| compound | space group | system | method | result |
|---|---|---|---|---|
| orthorhombic tritantalum pentanitride | No. 63 | native nitrogen interstitial | r2SCAN with HSE06 band edges | number of unpaired electrons (q = +1) 0.00; number of unpaired electrons (q = 0) 1; number of unpaired electrons (q = -1) 0.00; number of unpaired electrons (q = -3) 0.00 |
| tetragonal MgSb2O4 | No. 135 | substitutional tellurium impurity at the antimony site | r2SCAN with HSE06 band edges | number of unpaired electrons (q = +1) 0.00; number of unpaired electrons (q = 0) 1; number of unpaired electrons (q = -1) 0.00; number of unpaired electrons (q = -3) 0.00 |
| melilite-type Ba2ZnGe2O7 | - | substitutional antimony impurity at the germanium site | r2SCAN with HSE06 band edges | number of unpaired electrons (q = +1) 0.00; number of unpaired electrons (q = 0) 1; number of unpaired electrons (q = -1) 0.00 |